Task: estimate the RPBE ΔSCF on r²SCAN+rVV10 geometries result for a Cl atom (bonded to Si; one of 2 alike) of intact adsorbed Si(nPr)Cl3 on Ru(0001)-p(2×2)-O (θ = 1/4, hcp sites) (surface coverage 0.99 nm⁻²) (remark: not checked against measurements; at best metastable, as a reacted form is lower; the hole is probably overscreened in this small cell; a charge-transfer final state, so the main line may lie higher).
Answer: core-level Cl 2p3/2 binding-energy shift (relative to Cl bonded to Si in gaseous Si(nPr)Cl3, after adding the adsorbate-free surface's work function) -0.67 eV

Task: estimate the r²SCAN ΔSCF on r²SCAN+rVV10 geometries result for a Cl atom (in Cl3Hf; bonded to Hf; accepting an H bond from O; one of 3 alike) of the adsorbed product of the step O-H* + HfCl4 → O-HfCl3* + HCl on α-cristobalite SiO2(101) with 4.9 single silanols per nm² (coverage 0.61 per nm²) (remark: not checked against measurements; the product may have lower forms).
Answer: chemical shift ΔEb of the chlorine 2p3/2 binding energy relative to chlorine bonded to hafnium in HfCl4 vapour -1.28 eV, initial-state contribution to the Cl 2p3/2 core-level shift relative to Cl bonded to Hf in gas-phase HfCl4 -0.61 eV and electronic relaxation part of the chlorine 2p3/2 XPS shift, referenced to Cl attached to Hf in HfCl4 vapour -0.67 eV

Q: What does r²SCAN ΔSCF on r²SCAN+rVV10 geometries give for a Cl atom (bonded to Si of the surface; one of 2 alike) of reacted SOCl2 (split into OS (on Si) and 2 × Cl (on Si)) on bare Si(100), with buckled dimers (p(2×2)) (coverage 0.85 per nm²) (remark: not checked against measurements; other products may be lower)?
A: The chemical shift ΔEb of the chlorine 2p3/2 binding energy relative to chlorine bonded to sulfur in SOCl2 vapour is -2.49 eV, the initial-state contribution to the Cl 2p3/2 core-level shift relative to Cl bonded to S in gas-phase SOCl2 is -0.84 eV and the electronic relaxation part of the chlorine 2p3/2 XPS shift, referenced to Cl attached to S in SOCl2 vapour is -1.65 eV.

Q: What does PBEsol ΔSCF on r²SCAN+rVV10 geometries give for a Cl atom (bonded to Zr, and to Ru of the surface; one of 4 alike) of intact adsorbed ZrCl4 on clean RuAl(110) (surface coverage 1.00 nm⁻²) (remark: not checked against measurements)?
A: The Cl 2p3/2 binding energy plus the adsorbate-free surface's work function minus the 2p3/2 binding energy of Cl bonded to Zr in gaseous ZrCl4 is -2.61 eV.

Q: What does r²SCAN ΔSCF on r²SCAN+rVV10 geometries give for a Cl atom (bonded to Ta, and to Hf of the surface) of intact adsorbed TaCl5 on amorphous HfO2 surface with OH at an areal density of 6.7 nm⁻² (surface coverage 0.84 nm⁻²) (remark: not checked against measurements; one small patch, and a learned potential made the glass; a bond of the surface opens)?
A: The Cl 2p3/2 CLS (ref. Cl bonded to Ta in TaCl5 gas, heavy-neighbour distance 2.27 Å) is -2.93 eV, the initial-state part of the Cl 2p3/2 shift (relative to Cl bonded to Ta in gaseous TaCl5, 2.27 Å from its heavy neighbour) is -2.02 eV and the final-state (screening) part of the Cl 2p3/2 shift (relative to Cl bonded to Ta in gaseous TaCl5, 2.27 Å from its heavy neighbour) is -0.91 eV.

Q: What does r²SCAN ΔSCF on r²SCAN+rVV10 geometries give for a Cl atom (bonded to Zr) of intact adsorbed ZrCl4 on clean NiSi(010) (Pnma setting, b the shortest axis) (surface coverage 0.89 nm⁻²) (remark: not checked against measurements; the thin slab distorts; the surface is metastable, as it has a lower form; a bond of the surface opens)?
A: The Cl 2p3/2 binding energy plus the adsorbate-free surface's work function minus the 2p3/2 binding energy of Cl bonded to Zr in gaseous ZrCl4 is -3.09 eV, the Cl 2p3/2 BE shift, initial-state part (adsorbate-free surface WF added, reference: Cl bonded to Zr in gas-phase ZrCl4) is -0.83 eV and the electronic relaxation part of the work-function-corrected chlorine 2p3/2 XPS shift vs. Cl attached to Zr in ZrCl4 vapour (Φ of the adsorbate-free surface added) is -2.26 eV.

Task: estimate the RPBE ΔSCF on r²SCAN+rVV10 geometries result for a Cl atom (bonded to Mo, and to 2 Mo of the surface; one of 2 alike) of intact adsorbed MoCl5 on Mo(110)-(2×1) with 0.5 ML of O in threefold hollow sites (surface coverage 0.89 nm⁻²) (remark: not checked against measurements; partly dissociated, with a bond stretched by over 18%; at best metastable, as a reacted form is lower).
Answer: Cl 2p3/2 binding energy plus the adsorbate-free surface's work function minus the 2p3/2 binding energy of Cl bonded to H in gaseous HCl -3.46 eV

Q: What does HSE06 ΔSCF on r²SCAN+rVV10 geometries give for a Cl atom (bonded to Al of the surface) of reacted SiMeCl3 (split into CH3Cl2Si (on Al and O) and Cl (on Al)) on clean (0001) face of Al2O3 in the alpha phase (surface coverage 0.73 nm⁻²) (remark: not checked against measurements; other products may be lower)?
A: The core-level Cl 2p3/2 binding-energy shift (relative to Cl bonded to Si in gaseous SiMeCl3) is -3.30 eV.

Task: estimate the HSE06 ΔSCF on r²SCAN+rVV10 geometries result for a Cl atom (bonded to Si, and to Ga of the surface) of intact adsorbed SiHCl3 on bare amorphous InGaZnO4 (coverage 0.86 per nm²) (remark: not checked against measurements; one small patch, and a learned potential made the glass; partly dissociated, with a bond stretched by over 18%; at best metastable, as a reacted form is lower).
Answer: chemical shift ΔEb of the chlorine 2p3/2 binding energy relative to chlorine bonded to silicon in SiHCl3 vapour -1.35 eV

Task: estimate the PBEsol ΔSCF on r²SCAN+rVV10 geometries result for a Cl atom (bonded to 3 Ir of the surface) of reacted GeCl4 (split into Cl3Ge (on Ir) and Cl (on Ir)) on bare Ir(111) slab (surface coverage 0.98 nm⁻²) (remark: not checked against measurements; other products may be lower).
Answer: Cl 2p3/2 binding energy plus the adsorbate-free surface's work function minus the 2p3/2 binding energy of Cl bonded to Ge in gaseous GeCl4 -1.97 eV

Task: estimate the PBEsol ΔSCF on r²SCAN+rVV10 geometries result for a Cl atom (in Cl3Hf; bonded to Hf) of the adsorbed product of the step HfCl4 → HfCl3* + Cl* on bare W(110) slab (surface coverage 0.88 nm⁻²) (remark: not checked against measurements; the product may have lower forms; a charge-transfer final state, so the main line may lie higher).
Answer: Cl 2p3/2 binding energy plus the adsorbate-free surface's work function minus the 2p3/2 binding energy of Cl bonded to Hf in gaseous HfCl4 -2.41 eV

Task: estimate the PBEsol ΔSCF on r²SCAN+rVV10 geometries result for a Cl atom (bonded to Ta, and to Ti of the surface; one of 4 alike) of intact adsorbed TaCl5 on clean C54-TiSi2(001) slab (surface coverage 0.64 nm⁻²) (remark: not checked against measurements; the thin slab distorts; the surface is metastable, as it has a lower form; at best metastable, as a reacted form is lower).
Answer: ΔEB(Cl 2p3/2) vs. TaCl5(g) (Cl bound to Ta, 2.32 Å from its heavy neighbor) after adding the work function Φ of the adsorbate-free surface -3.02 eV

Task: estimate the PBEsol ΔSCF on r²SCAN+rVV10 geometries result for a Cl atom (in Cl2Si; bonded to Si; one of 2 alike) of reacted SiCl4 (split into Cl2Si (on Co) and 2 × Cl (on Co)) on bare Co(0001) slab (surface coverage 1.19 nm⁻²) (remark: not checked against measurements; other products may be lower).
Answer: Cl 2p3/2 binding energy plus the adsorbate-free surface's work function minus the 2p3/2 binding energy of Cl bonded to Si in gaseous SiCl4 -2.67 eV

Task: estimate the RPBE ΔSCF on r²SCAN+rVV10 geometries result for a Cl atom (in ClIn; bonded to In) of reacted InCl3 (split into ClIn (on Cu) and 2 × Cl (on Cu)) on bare Cu(111) slab (surface coverage 1.14 nm⁻²) (remark: not checked against measurements; other products may be lower; a charge-transfer final state, so the main line may lie higher).
Answer: Cl 2p3/2 binding energy plus the adsorbate-free surface's work function minus the 2p3/2 binding energy of Cl bonded to In in gaseous InCl3 -3.06 eV

Q: What does RPBE ΔSCF on r²SCAN+rVV10 geometries give for a Cl atom (in ClIn; bonded to In) of reacted InCl3 (split into ClIn (on Rh) and 2 × Cl (on Rh)) on bare Rh(111) slab (surface coverage 1.01 nm⁻²) (remark: not checked against measurements; other products may be lower; a charge-transfer final state, so the main line may lie higher)?
A: The Cl 2p3/2 binding energy plus the adsorbate-free surface's work function minus the 2p3/2 binding energy of Cl bonded to In in gaseous InCl3 is -2.82 eV.

Q: What does HSE06 ΔSCF on r²SCAN+rVV10 geometries give for a Cl atom (in Cl3Hf; bonded to Hf, and to La of the surface; accepting 2 H bonds from O; one of 2 alike) of the adsorbed product of the step O-H* + HfCl4 → O-HfCl3* + HCl on hydroxylated hexagonal La2O3(0001), with 10.0 OH per nm² (coverage 0.83 per nm²) (remark: not checked against measurements; one of several forms of this termination; the surface is metastable, as it has a lower form; the product may have lower forms; a little less sure, as it converged slowly)?
A: The chemical shift ΔEb of the chlorine 2p3/2 binding energy relative to chlorine bonded to hafnium in HfCl4 vapour is -3.80 eV.